Simulation summary

According to PET-OMAD-S (machine-learned potential), SiGa (space group I-4m2) has a volume per atom of 16.6 Å³ per atom.
At the DFT (PBE) level, a free-standing 2D crystal of TiZrSe2Te2 (under an in-plane biaxial strain of +0.75%) shows a mean distance to the closest neighbouring atom of 2.675 Å, a distance between the outermost atomic planes of 3.360 Å, a minimum first-shell distance around Ti of 2.577 Å and a distance from Ti to its farthest first-shell neighbor of 2.832 Å.
At the HSE06 hybrid DFT level, Hf2BiLiO6 (space group P4/mmm) shows a calculated band-gap energy of 3.14 eV.
At the SevenNet-0 (machine-learned potential) level, L12 Ni3Pt (space group Pm-3m) (at the lattice parameters of PtCu3) shows a lowest zone-centre optic mode frequency (negative when imaginary) of 107.3 cm^-1.
According to DFT (PBE), K3Cl2Br (space group Immm) has an ε(0) of 5.8.
At the rigid-ion Morse (force field) level, ZrGeSi2O8 (space group C2/m) shows a Voigt–Reuss–Hill shear modulus of 134.1 GPa, a Young's modulus (Voigt–Reuss–Hill average) of 349.0 GPa, a ν_H of 0.301, a polycrystalline P-wave velocity of 9.709 km/s, a transverse elastic wave velocity in the polycrystal of 5.182 km/s and a θ_D^el of 809.8 K.
At the PBE+D3 level, Sn3CuO4 (space group Pmm2) shows a volume per atom of 17.7 Å³ per atom.
According to r2SCAN meta-GGA, bcc Cs ((111) plane strained biaxially by -1.5%) has a DOS near E_F (about ±0.2 eV) of 1.182 states/eV per atom and an average band velocity magnitude at E_F of 5.765 10⁵ m/s.
According to MACE-MPA-0 (machine-learned potential), CuCa2SbO4 (space group P4/mmm) (remark: without LO-TO splitting) has a highest Γ-point phonon frequency of 411 cm^-1.
According to r2SCAN meta-GGA, Al6Ti2Nb (space group C222) has a volume per atom of 16.7 Å³ per atom.
At the r2SCAN meta-GGA level, NbNiCo2 (space group P4/mmm) (on the lattice of NbRhCo2) shows a magnetization M of 0.22 Bohr magnetons per atom.
According to SevenNet-l3i5 (machine-learned potential), CdK4P2 (space group R-3m) (uniaxially strained by -0.8% along [11-20]) has an E_strain of 0.172 meV per atom and a uniaxial tensile stress (negative in compression) of -0.189 GPa.
At the SevenNet-l3i5 (machine-learned potential) level, Nb2O5 (space group P2/m) shows a ΔE relative to I4/mmm of -83.78 meV per atom.
At the r2SCAN meta-GGA level, a free-standing 2D crystal of GaSe shows an electron effective mass of 0.17 m_0.
At the SCAN level, PbCdO2 (space group P4mm) shows a calculated minimum direct band gap of 1.971 eV.
According to r²SCAN+rVV10, RbVCrO6 (space group Imma) (at 6 GPa) has a hole effective mass m_h* harmonically averaged over directions of 0.893 m_0.
According to DFT (PBEsol), GaSc3N4 (space group R-3m) (uniaxially strained by +0.75% along [11-20]) has a c lattice constant of 60.44 Å, a theoretical density of 5.016 g/cm3, a mean distance to the closest neighbouring atom of 2.188 Å, a minimum first-shell distance around Sc of 2.205 Å, a distance from Sc to its farthest first-shell neighbor of 2.237 Å and a mean transverse normal strain of -0.178 %.
According to DFT (PBEsol), MoP (space group P6_3/mmc) (initial structure: P63/mmc) has a DOS near E_F (about ±0.4 eV) of 0.414 states/eV per atom.
According to rev-vdW-DF2, AlIr3 (space group Pm-3m) (at the lattice parameters of Ir3In) has a lowest zone-centre optic mode frequency (negative when imaginary) of 58.76 cm^-1.
At the DFT (PBE) level, CoFe2Pd (space group P-6m2) shows a volume per atom of 12.7 Å³ per atom.
At the DFT-LDA level, HgKCO3F (space group P-6m2) shows a formation energy per atom of -1.69 eV atom⁻¹.
At the DFT (PBEsol) level, TaNbN2 (space group P3m1) (at 5 GPa) shows a volume per atom of 12.6 Å³ per atom.
According to r2SCAN meta-GGA, a free-standing 2D crystal of GeSb2S4 (under an in-plane biaxial strain of +1%) (remark: doubtful) has an ionization energy of 5.14 eV.
In the lab, TiN (Fm-3m) shows a shear modulus of 192 GPa (cubic), a Young's modulus of 340 GPa, a C11 of 625 GPa (cubic) and a C12 of 171 GPa (cubic). According to DFT (PBE), TiN has a DOS near E_F (about ±0.2 eV) of 0.426 states/eV per atom, an average band velocity magnitude at E_F of 7.005 10⁵ m/s, a Voigt–Reuss–Hill shear modulus of 185.1 GPa, a Young's modulus (Voigt–Reuss–Hill average) of 454.1 GPa, a c11 of 577.1 GPa and a c12 of 127.3 GPa.